Calculated properties

crystal  space group  system  functional  remark  result
Si-face 4H-SiC(0001) with 1 ML of H in on-top sites  -  F atom (in HF, which has no bond to the surface; bonded to H; donating an H bond to F) of reacted XeF2 (split into Xe (with no bond to the surface), HF (with H from the slab, with no bond to the surface) and F (on Si)), coverage 1.02 × 10¹⁴ cm⁻²  r2SCAN ΔSCF on r2SCAN+rVV10 geometries  not checked against measurements; other products may be lower  core-level F 1s binding-energy shift (relative to F bonded to Xe in gaseous XeF2) 0.11 eV; initial-state part of the F 1s shift (relative to F bonded to Xe in gaseous XeF2) -0.76 eV; final-state (screening) part of the F 1s shift (relative to F bonded to Xe in gaseous XeF2) 0.87 eV
2×1-reconstructed Si(100) slab with both atoms of every dimer singly H-terminated  -  F atom (in F4S, which has no bond to the surface; bonded to S; F-S 1.68 Å; one of 2 alike) of reacted SF6 (split into F4S (with no bond to the surface) and 2 × F (on Si)), coverage 0.85 × 10¹⁴ cm⁻²  HSE06 ΔSCF on r2SCAN+rVV10 geometries  not checked against measurements; other products may be lower; less sure, as electrons probably drifted into a level that the hole pulls down  core-level F 1s binding-energy shift (relative to F bonded to S in gaseous SF6) -4.43 eV
Al2O3 (amorphous, 7.2 surface F per nm²)  -  F atom (bonded to Si) of intact adsorbed SiF4, coverage 0.90 × 10¹⁴ cm⁻²  PBEsol ΔSCF on r2SCAN+rVV10 geometries  not checked against measurements; one small patch, and a learned potential made the glass; the surface is metastable, as it has a lower form; at best metastable, as a reacted form is lower; a bond of the surface opens  core-level F 1s binding-energy shift (relative to F bonded to Si in gaseous SiF4) -1.30 eV
amorphous SiO2 with 4.1 OH per nm²  -  F atom (bonded to Si) of intact adsorbed SiF2, coverage 0.69 per nm²  HSE06 ΔSCF on r2SCAN+rVV10 geometries  not checked against measurements; one small patch, and a learned potential made the glass; the surface is metastable, as it has a lower form; at best metastable, as a reacted form is lower  core-level F 1s binding-energy shift (relative to F bonded to Si in gaseous SiF2) -1.95 eV
hexagonal GaN  -  F–O complex (F_i–O_N), charge 0, atom: F with 5 Ga at 1.89 to 2.42 Å, 1 O at 2.22 Å and 4 N at 2.38 to 2.45 Å, part of the defect  PBEsol ΔSCF on r2SCAN geometries  such values missed their lab check, which had only other elements  core-level F 1s binding-energy shift (relative to F on N's site at charge +2) -2.68 eV
clean monoclinic HfO2(-111) surface  -  F atom (bonded to Hf of the surface; accepting an H bond from O) of reacted HF (split into F (on Hf) and H (on O)), coverage 0.76 × 10¹⁴ cm⁻²  PBEsol ΔSCF on r2SCAN+rVV10 geometries  not checked against measurements; other products may be lower  core-level F 1s binding-energy shift (relative to F bonded to H in gaseous HF) -5.08 eV
bare Rh(111) slab  -  F atom (bonded to C; one of 3 alike) of intact adsorbed CF3COOH, coverage 1.01 × 10¹⁴ cm⁻²  PBEsol ΔSCF on r2SCAN+rVV10 geometries  not checked against measurements  core-level F 1s binding-energy shift (relative to F bonded to C in gaseous CF3COOH, after adding the adsorbate-free surface's work function) -2.32 eV
monoclinic indium gallium zinc oxide (InGaZnO4)  P2/m, no. 10  F–Al complex (F_O–Al_Ga), Ga and Zn ordered in rows, charge +1, on the O site with 1 Ga at 1.94 Å and 3 In at 2.21 to 2.23 Å, atom: F with 1 Al at 2.04 Å and 3 In at 2.39 to 2.43 Å, part of the defect  HSE06 ΔSCF on r2SCAN geometries  such values missed their lab check, which had only other elements  core-level F 1s binding-energy shift (relative to F on O's site at charge +1) -0.05 eV
bare Ir(111)  -  F atom (bonded to Mo; F-Mo 1.86 Å) of intact adsorbed MoF6, coverage 0.98 per nm²  r2SCAN ΔSCF on r2SCAN+rVV10 geometries  not checked against measurements; partly dissociated, with a bond stretched by over 18%; a charge-transfer final state, so the main line may lie higher  core-level F 1s binding-energy shift (relative to F bonded to Mo in gaseous MoF6, after adding the adsorbate-free surface's work function) -4.77 eV; final-state (screening) part of the F 1s shift (relative to F bonded to Mo in gaseous MoF6, after adding the adsorbate-free surface's work function) -2.81 eV
bare Ru(0001) slab  -  F atom (bonded to W; F-W 1.88 Å) of intact adsorbed WF6, coverage 0.99 × 10¹⁴ cm⁻²  RPBE ΔSCF on r2SCAN+rVV10 geometries  not checked against measurements  core-level F 1s binding-energy shift (relative to F bonded to W in gaseous WF6, after adding the adsorbate-free surface's work function) -4.86 eV
bare W(110) slab  -  F atom (bonded to 3 W of the surface; one of 2 alike) of reacted ClF3 (split into Cl (on W) and 3 × F (on W)), coverage 0.88 × 10¹⁴ cm⁻²  PBEsol ΔSCF on r2SCAN+rVV10 geometries  not checked against measurements; other products may be lower  core-level F 1s binding-energy shift (relative to F bonded to Cl in gaseous ClF3, the mean over its unlike such atoms, after adding the adsorbate-free surface's work function) -3.39 eV
TiN(111) with a complete O monolayer at the would-be N positions and 1/3 ML of H bound to O  -  F atom (in F2N; bonded to N, and to Ti of the surface) of reacted NF3 (split into F2N (on Ti) and F (on Ti)), coverage 1.08 × 10¹⁴ cm⁻²  r2SCAN ΔSCF on r2SCAN+rVV10 geometries  not checked against measurements; an idealized termination; other products may be lower  core-level F 1s binding-energy shift (relative to F bonded to N in gaseous NF3, after adding the adsorbate-free surface's work function) -5.62 eV; initial-state part of the F 1s shift (relative to F bonded to N in gaseous NF3, after adding the adsorbate-free surface's work function) -1.68 eV; final-state (screening) part of the F 1s shift (relative to F bonded to N in gaseous NF3, after adding the adsorbate-free surface's work function) -3.94 eV